compound & space group & case & method & remark & result \\
\hline
amorphous InGaZnO4 (cooled at 270 K/ps) & - & O atom (neighbours Ga at 1.82 Å (which has 4 O), In at 2.11 Å (5 O), In at 2.12 Å (4 O); 2.46 Å from the defect) at an O vacancy with one H 3.0 Å away (charge 0; as H on metal; the missing O was bonded to 1 In, 1 Ga and 1 Zn; the metals nearest to the vacant site are Zn at 1.7 Å, In at 2.1 Å, Ga at 2.5 Å, Zn at 3.2 Å and Zn at 3.5 Å) & r²SCAN & not checked against measurements; a learned potential made the glass; this form is never the stable one in HSE06 & isotropic ¹⁷O hyperfine coupling -38.7 MHz; principal ¹⁷O hyperfine value (smallest in size) -28.1 MHz; principal ¹⁷O hyperfine value (middle in size) -28.2 MHz; principal ¹⁷O hyperfine value (largest in size) -59.8 MHz \\
amorphous multicomponent oxide with In, Ga and Zn cations in a mole ratio of 10:1:1 & - & O atom (bonded to 4 In; 3.33 Å from the defect) at an O vacancy holding one H (charge +1; as H on metal; the missing O was bonded to 3 In and 1 Ga; nearest metals Ga at 1.8 Å, In at 2.2 Å, In at 2.5 Å, In at 2.8 Å and In at 3.6 Å) & HSE06 on r2SCAN geometries & such values missed their lab check; a learned potential made the glass; the structure isn't a minimum in HSE06 & quadrupole coupling C_Q of ¹⁷O -0.90 MHz \\
W (tungsten) & Im-3m & ordered alloy with In substituting for 1 of 16 W atoms, neutral W15In supercell, space group Pm-3m, uniaxial tension along [100], transverse stresses relaxed & RPBE & - & true tensile stress (at 15% tensile strain) 20.3 GPa; true tensile stress (at 16.4% tensile strain) 20.4 GPa; true tensile stress (at 17.5% tensile strain) 20.4 GPa; true tensile stress (at 18.8% tensile strain) 19.8 GPa; true tensile stress (at 20% tensile strain) 17.6 GPa \\
amorphous In-Zn oxide (In:Zn = 1:5) & - & O atom (bonded to 1 In and 3 Zn; 3.09 Å from the defect) at an O vacancy (charge +2; the missing O was bonded to 2 In and 2 Zn; nearest metals Zn at 2.0 Å, In at 2.4 Å, Zn at 2.6 Å, In at 2.9 Å and Zn at 3.3 Å) & HSE06 on r2SCAN geometries & such values missed their lab check; a learned potential made the glass & quadrupole coupling C_Q of ¹⁷O 2.35 MHz \\